First-principles data

Crystal; Symmetry; Case; Method; Remark; Static dielectric constant
Al₂GaO₆Sc; P3̄m1; -; PBEsol; -; 14.7
F₆InTa; R3̄; -; PBEsol; -; 8.8
AsBeNa; P6₃/mmc; +1% (101̄0) biaxial strain; PBEsol; doubtful; 12.5
Ta2Pt2AlIn; P-4m2; -; PBEsol; doubtful; 28.6
LiNO₃ (lithium nitrate); R3̄c; under uniaxial strain of +1.5% in the [11̄00] direction; PBEsol; -; 7.2
AsB₄P₃; P3m1; [112̄0]–[11̄00] shear strain: +1.2%; PBEsol; -; 9.5
BaBr₆Si; Fm3̄m; -; PBEsol; -; 9.8
BaNaNbO₆Sn; F4̄3m; -; PBEsol; -; 45.8